DFT results

A lithium dopant on a gold site (7-fold site) in Sn2Au3Sb2 (C2/m) (1/12 substitution) was studied in DFT-LDA (remark: doubtful: it includes the strain energy of another functional's geometry), where its substitution energy equals -0.18 eV.
A lead dopant on an indium site in InPdCa2 (P4/mmm) (1/8 substitution) was studied in DFT (PBEsol), where its substitution energy equals -0.15 eV.
An arsenic dopant on a selenium site (site 3 of 4) in TiHf3Se8 (P-3m1) (1/24 substitution) was studied in rVV10, where its substitution energy equals 1.48 eV.
Within r2SCAN+D3(BJ), an yttrium dopant on a barium site in BaO (P42/mnm) (1/16 substitution) (remark: doubtful: it includes the strain energy of another functional's geometry) is found to have a substitution energy of -1.54 eV.
Within SCAN+rVV10, a sulfur dopant on an oxygen site (site 2 of 3) in huntite Mg3CaC4O12 (1/24 substitution) (remark: doubtful: it includes the strain energy of another functional's geometry) is found to have a substitution energy of 4.47 eV.
As substituting for N in Ba3NF3 (P21/m) (1 in 4) was studied in optB88-vdW (remark: doubtful: it includes the strain energy of another functional's geometry), where its substitution energy equals 0.67 eV.
Within DFT-LDA, a silicon dopant on an arsenic site (site 2 of 2) in Ga7PAs2Sb4 (Cm) (1/6 substitution) (remark: doubtful: it includes the strain energy of another functional's geometry) is found to have a substitution energy of 0.97 eV.
A nickel dopant on an antimony site (3-fold site) in Sb4Te3 (R-3m) (1/16 substitution) was studied in MACE-MPA-0 (machine-learned potential), where its substitution energy equals 0.94 eV.
A germanium dopant on a bismuth site (site 2 of 2) in Bi6Y5La (C2/m) (1/18 substitution) was studied in r2SCAN meta-GGA, where its substitution energy equals 0.75 eV.
Within OFR2, Cd substituting for Ag in MoPd9Ag2 (P4/mmm) (1 in 4) is found to have a substitution energy of -0.94 eV.
Within r2SCAN+rVV10, In substituting for Ni in NiWO4 (P2/c) (1 in 4) (remark: not the ground state; doubtful: it includes the strain energy of another functional's geometry) is found to have a substitution energy of -0.22 eV.
A copper dopant on a gold site (site 4 of 4) in Au8Ca3Si3 (P-1) (1/16 substitution) was studied in WC (remark: doubtful: it includes the strain energy of another functional's geometry), where its substitution energy equals 0.33 eV.
A tantalum dopant on a tin site (5-fold site) in SnZrS2Se2 (Cm) (1/4 substitution) was studied in BEEF-vdW (remark: doubtful: it includes the strain energy of another functional's geometry), where its substitution energy equals -1.74 eV.
Within PET-OMat-S+D3(BJ) (machine-learned potential), a tin dopant on a gallium site (site 4 of 6) in Ga6Te3SeS2 (Cm) (1/18 substitution) is found to have a substitution energy of 0.72 eV.
Sn substituting for As in La5In2As (I4/mcm) (1 in 4) was studied in HSE06 hybrid DFT, where its substitution energy equals 0.68 eV.
A palladium dopant on an antimony site in Sb2Se2Te (R-3m) (1/14 substitution) was studied in rVV10 (remark: doubtful), where its substitution energy equals 0.39 eV.
A cobalt dopant on a palladium site (5-fold site) in AgPd3Ca2Sb4 (C222) (1/9 substitution) was studied in HSE06 hybrid DFT, where its substitution energy equals 1.62 eV.
A tantalum dopant on a zirconium site in ZrGeSSe3 (Cmc21) (1/6 substitution) was studied in r2SCAN+rVV10, where its substitution energy equals 2.49 eV.
Ge substituting for As (site 2 of 3) in La2AgCu3As4 (C222) (1 in 12) was studied in r2SCAN meta-GGA (remark: doubtful), where its substitution energy equals 0.36 eV.
A tin dopant on a calcium site (site 2 of 2) in V2Ca3O8 (C2/m) (1/12 substitution) was studied in DFT (PBEsol), where its substitution energy equals 4.50 eV.
Br substituting for Se in Cd7S5Se2 (I-4m2) (1 in 4) was studied in DFT-LDA (remark: doubtful: it includes the strain energy of another functional's geometry), where its substitution energy equals 0.35 eV.
Within DFT (PBEsol), As substituting for N (site 4 of 4) in VW4CN4 (P3m1) (1 in 16) is found to have a substitution energy of 3.80 eV.
Se substituting for S in PtPS (P213) (1 in 16) was studied in PET-OMAD-S (machine-learned potential), where its substitution energy equals 0.26 eV.
Within HSE06 hybrid DFT, a molybdenum dopant on a tantalum site in TaO (Pm-3m) (1/12 substitution) is found to have a substitution energy of 1.12 eV.
Within DFT (PBEsol), Fe substituting for Pd in Y2PdAu3Al4 (P-4m2) (1 in 4) is found to have a substitution energy of 1.78 eV.
Within PET-OMat-S (machine-learned potential), a tin dopant on a nitrogen site in Ag3NO3Se (R3c) (1/4 substitution) is found to have a substitution energy of -1.05 eV.
Within PET-OMAD-S (machine-learned potential), an arsenic dopant on a selenium site (site 3 of 3) in TiZr2Se3Te3 (P3m1) (1/12 substitution) (remark: doubtful: it includes the strain energy of another functional's geometry) is found to have a substitution energy of 1.65 eV.
A phosphorus dopant on a selenium site (site 3 of 7) in Pt2Zr2SSe7 (P3m1) (1/21 substitution) was studied in rVV10, where its substitution energy equals 1.43 eV.
A mercury dopant on an aluminum site (6-fold site) in Al7Mg2Ba3 (R-3m) (1/28 substitution) was studied in AM05 (remark: doubtful: it includes the strain energy of another functional's geometry), where its substitution energy equals -0.44 eV.
A vanadium dopant on a scandium site (4-fold site) in Co2Sc5Te (Fmmm) (1/20 substitution) was studied in HSE06 hybrid DFT, where its substitution energy equals 0.19 eV.
A selenium dopant on a nitrogen site in InTi2N MAX phase (1/8 substitution) was studied in r2SCAN+SOC, where its substitution energy equals 3.95 eV.
Within DFT (PBEsol), a lithium dopant on a copper site (next to 2 Al, 6 Cu, 2 Nb and 2 Ta) in Al3Cu3NbTa (P4mm) (1/12 substitution) is found to have a substitution energy of 0.65 eV.